When SrZrN2 (space group R-3m) is calculated with GGA-PBE, the calculated least direct gap is 0.80 eV.